First-principles data

Within optB88-vdW//r2SCAN+rVV10, the reaction N-H* + MoOCl4 → N-MoCl4(OH)* on TiN(111) with NH adsorbed at full coverage in the would-be N positions of the next layer (A = 0.93 nm² per cell) (remark: r2SCAN+rVV10 missed its lab check on barriers) is found to have an E_TS − E(separated reactants) of -1.09 eV.
Bis(hexafluoroacetylacetonato)copper adsorbed on a full inhibitor layer of (dimethylamino)trimethylsilane (bound by SiMe3(NMe2) + H* → SiC3H9* + C2H7N; 0.7 per nm²) on methylated a-SiO₂ slab modeling SiOCH, bearing 2.8 Si-CH₃ groups and 1.4 OH groups per nm² (A = 1.45 nm², P = 10 Pa) was studied in transition-state theory on ωB97M-V//r2SCAN+rVV10 (remark: not checked against measurements; crowded by its periodic images; one patch of a glass that a learned potential made; the slab may have a lower form; with estimated vibrations), where its log10(θ) at adsorption-desorption equilibrium for the intact molecule, 250 °C, reactions ignored equals -5.1.
Within transition-state theory on rev-vdW-DF2//r2SCAN+rVV10, the reaction Si3H8 → SiH(SiH3)2* + H* on amorphous HfO2 with 6.7 OH per nm² (1.19 nm² cell, gas at 10 Pa) (remark: this method missed its lab check on sticking probabilities; one patch of a glass that a learned potential made; with estimated vibrations) is found to have a base-10 logarithm of the unimolecular rate constant from the adsorbed state in s⁻¹ at 250 °C of 1.4.
Bis(ethylcyclopentadienyl)ruthenium adsorbed on a full inhibitor layer of 3-hexyne (bound by hexyne + H* → C6H11*; 2.7 per nm²), less one molecule per cell, on a-WO₃ surface (4.1 OH nm⁻²) representing the native oxide of tungsten (A = 1.46 nm² per cell) was studied in transition-state theory on rev-vdW-DF2//r2SCAN+rVV10 (remark: not checked against measurements; one patch of a glass that a learned potential made; with estimated vibrations), where its activation energy of non-dissociative desorption at 250 °C (Arrhenius) equals 0.73 eV, its log10 of the rate coefficient for molecular desorption in s⁻¹ at 150 °C equals 9.5, its log10 of the rate coefficient for molecular desorption in s⁻¹ at 250 °C equals 11.2 and its log10 of the rate coefficient for molecular desorption in s⁻¹ at 350 °C equals 12.3.
Within transition-state theory on r2SCAN+rVV10, the reaction O-H* + MoCl5 → O-MoCl4* + HCl at a full inhibitor layer of acetylacetone (enol) (bound by Hacac + OH* → C5H7O2* + H2O; 3.6 per nm²), less one molecule per cell, on amorphous Al₂O₃ with 7.2 OH/nm² (A = 1.11 nm², P = 10 Pa) (remark: not checked against measurements; from a constrained structure, not a true saddle; one patch of a glass that a learned potential made; the slab has a lower form; the top may be a constrained point on the way into the layer; with estimated vibrations) is found to have an Arrhenius activation energy of the reaction from the adsorbed state at 400 °C of 0.33 eV, a log10 of the prefactor of the reaction from the adsorbed state in s⁻¹ at 400 °C of 12.0, a base-10 logarithm of the unimolecular rate constant from the adsorbed state in s⁻¹ at 400 °C of 9.6 and a log10 of the reaction probability at 400 °C of -2.4.
The reaction C4H4N* + H2 → pyrrole + H* at a full inhibitor layer of pyrrole (bound by pyrrole → C4H4N* + ½ H2; 4.7 per nm²) on clean W(110) surface (A = 1.48 nm² per cell) was studied in r2SCAN+rVV10 (remark: this method missed its lab check on layers' densities and losses; a barrierless path may exist; a lower path may exist; the saddle may be that of another motion), where its barrier height measured from the adsorbed state equals 1.04 eV and its E_TS − E(separated reactants) equals 0.78 eV.
Within optB88-vdW//r2SCAN+rVV10, the reaction O-[C4H12NSi]* + Hf(NMe2)4 → O-Hf(NMe2)3* + [C4H12NSi]NMe2 (Hf(NMe2)4 = tetrakis(dimethylamido)hafnium) at a full inhibitor layer of bis(dimethylamino)dimethylsilane (bound by SiMe2(NMe2)2 + H* → SiC4H12N* + C2H7N; 2.0 per nm²) on a-MoO₃ surface (4.1 OH nm⁻²) representing the native oxide of molybdenum (A = 1.46 nm² per cell) (remark: not checked against measurements; a structure isn't fully relaxed; one patch of a glass that a learned potential made) is found to have a reaction energy with the products still adsorbed, referenced to the separated reactants of -1.63 eV.
The reaction [C4H9S]* + AlEt3 → Et* + [C4H9S]AlEt2 (AlEt3 = triethylaluminium) at a full inhibitor layer of butanethiol (bound by BuSH → C4H9S* + ½ H2; 6.1 per nm²) on clean Cu(111) surface (A = 1.48 nm² per cell) was studied in r2SCAN+rVV10 (remark: a surface atom is drawn up, over an unknown barrier; an inhibitor lifts off the surface, over an unknown barrier; an unconfirmed saddle), where its Bader charge on the reacting Cu atom in the transition state equals 0.46 e, its Bader charge on the reacting S atom in the transition state equals -0.80 e, its Bader charge on the reacting Al atom in the transition state equals 2.33 e and its Bader charge on the reacting C atom in the transition state equals -0.60 e.
HfCl4 adsorbed on a full inhibitor layer of octylphosphonic acid (bound by OctPO3H2 + NH2* → PC8H18O3* + NH3; 4.3 per nm²), less one molecule per cell, on a-Si₃N₄ with 4.3 NH₂/nm² and 4.3 NH/nm² (A = 1.16 nm² per cell) was studied in r2SCAN+rVV10 (remark: not checked against measurements; one patch of a glass that a learned potential made; the reference layer relaxed to a lower form; the slab has a lower form), where its non-dissociative adsorption energy (negative if bound) equals -0.37 eV.
Within transition-state theory on r2SCAN+rVV10, the reaction MoF4(μ-O)* + H2 → MoHF3(μ-O)* + HF on Si(100)-(2×1), with one H on each dimer atom, carrying the product of MoOF4 → MoOF4* (with new covalent bonds, with further changes of bonds) (A = 1.18 nm², P = 10 Pa) (remark: not checked against measurements; a higher saddle may lie on the way; other bonds change too; the precursor's own reaction is doubtful; the saddle may be that of another motion) is found to have a log10(net TOF / s⁻¹) at 150 °C, without competing reactions of -4.8, a log10(net TOF / s⁻¹) at 250 °C, without competing reactions of -3.0, a log10(net TOF / s⁻¹) at 350 °C, without competing reactions of -1.7 and a log10(net TOF / s⁻¹) at 450 °C, without competing reactions of -0.8.
Within r2SCAN+rVV10, the reaction CoCp2 → C10H9Co* + H* (by C-H scission; CoCp2 = bis(cyclopentadienyl)cobalt) at a full inhibitor layer of acetic acid (bound by AcOH → C2H3O2* + ½ H2; 7.6 per nm²), less one molecule per cell, on clean Ru(0001) surface (A = 1.57 nm² per cell) is found to have a d(C–H) of the reacting pair at the TS of 1.68 Å, a d(H–Ru) of the reacting pair at the TS of 1.92 Å and a d(C–Ru) of the reacting pair at the TS of 3.51 Å.